Computed values

When an orthorhombic Cu2CaSi(110) slab (Pnma) is calculated with r2SCAN, the surface energy γ is 0.9 J/m^2.

We ran r2SCAN on Li3CrV2O6 (C2/m) and found that its compression modulus is 133 GPa.